First-principles data

## HZO in Pc, #7, strontium-for-hafnium substitution paired with a tantalum-for-hafnium substitution, polar orthorhombic phase, Hf and Zr in alternate (001) planes, charge 0, spin 1/2, about C1 symmetry, nucleus: Sr with 8 O at 2.32 to 3.05 Å, part of the defect, 2.33 Å from the atom with the most spin
HSE results
remark: this charge is never the stable one; the isotropic part lacks core polarization
⁸⁷Sr principal hyperfine coupling constant of smallest magnitude: -12.3 MHz
⁸⁷Sr hyperfine principal value A_2 (ordered by magnitude): -12.3 MHz
⁸⁷Sr A-tensor principal value A_3 (ordered by increasing magnitude): -32.9 MHz